Crystal	Symmetry	Case	Theory	Remark	Result
dissociation of adsorbed CH3CH2I into adsorbed CH3CHI and H on Mo(110) with 1.7 preadsorbed ethylbenzene molecules per nm²	-	1.75 nm² cell, PhEt: ethylbenzene	rev-vdW-DF2	this method missed its lab check on clean surfaces' barriers; an adsorbed state may be short-lived; the barrier may be far too high, as the path may not begin at the reactant's lowest pose; the layer rearranges into a higher form than its reference, and a lower one may exist; the search may have missed a lower arrangement of the layer; the path may rise further; only an estimate, as no saddle converged; further bonds break past the saddle; the top lies below the separated reactants or products	reverse barrier referenced to the products adsorbed separately -1.27 eV
Pd2Si (palladium silicide)	P-62m, #189	unsupported Ø 0.96 nm nanowire with [2-1-10] axial orientation, made, 33 atoms per unit cell, composition Pd22Si11	RPBE on rescaled r2SCAN geometries	not checked against measurements; partly reconstructed from the ideal cut	energy per atom relative to the bulk crystal at 0 K 0.496 eV atom⁻¹; excess energy per unit nominal surface area at 0 K 1.31 J/m^2
Hg-substituted InP (F-43m, 3.12% Hg occupancy on the In site, 6.1×10²⁰ cm⁻³)	-	periodic dopant array, charge state q = 0, cell fixed to the undoped r2SCAN+rVV10 lattice, no SOC	TASK on r2SCAN geometries	not checked against measurements	root-mean-square matrix element for hole scattering by dopants, multiplied by the cell volume, at wavevector transfer 0.53 Å⁻¹ and 0.23 eV from the band edge 88 eV Å³
non-crystalline Ga-Zn oxide of metal composition Ga:Zn = 1:2	-	Zn atom (bonded to 4 O; 2.94 Å from the defect) at an O vacancy with one H 3.9 Å away (charge -1; as H on metal; the missing O was bonded to 1 Ga and 3 Zn; the metals nearest to the vacant site are Zn at 1.5 Å, Zn at 1.6 Å, Zn at 1.8 Å, Zn at 2.0 Å and Zn at 3.3 Å)	r²SCAN	such values missed their lab check; a learned potential made the glass; metals trap two of the electrons, and in HSE06 such forms are almost never as stable as charge +1	zinc-67 quadrupolar coupling C_Q 26.8 MHz; quadrupole asymmetry parameter η 0.47